{"formula": "second TS in the aqueous Si-O bond-breaking reaction between H3PO4 and the Si(OH)2F-OSiH3 cluster model of SiO2", "case": "1 further explicit water, etchant at 1 mol/L, associative path; at this point: H transfer", "xc": "ωB97M-V/SMD//B3LYP-D4", "Wiberg bond index of the Si–O bond to the leaving group": 0.46, "central Si atomic charge (IAO) [e]": 1.93, "IAO atomic charge on the departing O atom [e]": -0.93}
{"formula": "first saddle point on the aqueous acid-hydrolysis path with H3O⁺ for Si-O bond cleavage in the SiO2 model cluster Si(OSiH3)(OH)2-OH", "case": "3 further explicit waters, etchant at 1 mol/L, associative path; at this point: Si-O forms and H transfer", "xc": "ωB97M-V/SMD//B3LYP-D4", "Wiberg bond index of the Si–O bond to the leaving group": 0.52, "central Si atomic charge (IAO) [e]": 1.90, "IAO atomic charge on the departing O atom [e]": -0.78, "WBI of the forming Si–O bond": 0.36}
{"formula": "the fifth transition state in the aqueous cleavage of the Si-O bond of Si(OH)F2-OSiH3 (a cluster model of SiO2) by F⁻", "case": "4 further explicit waters, etchant at 1 mol/L, associative path; at this point: Si-O breaks", "xc": "ωB97M-V/SMD//B3LYP-D4", "Wiberg bond index of the Si–O bond to the leaving group": 0.12, "central Si atomic charge (IAO) [e]": 1.97, "IAO atomic charge on the departing O atom [e]": -0.89}
{"formula": "first transition state in the aqueous cleavage of the Si-O bond of Si(OSiH3)(CH3)2-OSiH3 (a cluster model of a low-k organosilicate) by water (helped by NH3)", "case": "3 further explicit waters, etchant at 1 mol/L, associative path; at this point: Si-O forms and H transfer", "xc": "ωB97M-V/SMD//B3LYP-D4", "Wiberg bond index of the Si–O bond to the leaving group": 0.68, "central Si atomic charge (IAO) [e]": 1.64, "IAO atomic charge on the departing O atom [e]": -1.00, "WBI of the forming Si–O bond": 0.33}
{"formula": "third intermediate in the aqueous cleavage of the Si-O bond of Si-OH at a corner of the cube Si8O12, whose other corners bear H (a cluster model of SiO2) by water", "case": "3 further explicit waters, in pure water, associative path; at this point: adduct", "xc": "ωB97M-V/SMD//B3LYP-D4", "Wiberg bond index of the Si–O bond to the leaving group": 0.37, "central Si atomic charge (IAO) [e]": 1.89, "IAO atomic charge on the departing O atom [e]": -0.71}
{"formula": "intermediate in the aqueous cleavage of the Si-O bond of Si(CH3)(OH)2-OSiH3 (a cluster model of a low-k organosilicate) by acid hydrolysis with H3O⁺", "case": "1 further explicit water, etchant at 1 mol/L, associative path; at this point: adduct", "xc": "ωB97M-V/SMD//B3LYP-D4", "Wiberg bond index of the Si–O bond to the leaving group": 0.42, "central Si atomic charge (IAO) [e]": 1.80, "IAO atomic charge on the departing O atom [e]": -0.84}
{"formula": "third intermediate (INT3) of Si–O bond cleavage by the F⁻ anion in water, SiF3–OSiH3 SiO2 model cluster", "case": "2 further explicit waters, etchant at 1 mol/L, associative path; at this point: adduct", "xc": "ωB97M-V/SMD//B3LYP-D4", "Wiberg bond index of the Si–O bond to the leaving group": 0.32, "central Si atomic charge (IAO) [e]": 1.98, "IAO atomic charge on the departing O atom [e]": -0.83}
{"formula": "the second transition state in the aqueous cleavage of the Si-O bond of Si(OH)F2-OH by H2F3⁻", "case": "3 further explicit waters, etchant at 1 mol/L, associative path; at this point: H transfer", "xc": "ωB97M-V/SMD//B3LYP-D4", "Wiberg bond index of the Si–O bond to the leaving group": 0.61, "central Si atomic charge (IAO) [e]": 2.01, "IAO atomic charge on the departing O atom [e]": -0.80}
{"formula": "second transition state in the aqueous cleavage of the Si-O bond of SiF2-O in the ring SiF2O(SiH2O) (a cluster model of strained SiO2) by water (helped by H3PO4)", "case": "3 further explicit waters, etchant at 1 mol/L, associative path; at this point: Si-O breaks and 2 H transfers", "xc": "ωB97M-V/SMD//B3LYP-D4", "Wiberg bond index of the Si–O bond to the leaving group": 0.46, "central Si atomic charge (IAO) [e]": 1.97, "IAO atomic charge on the departing O atom [e]": -1.00}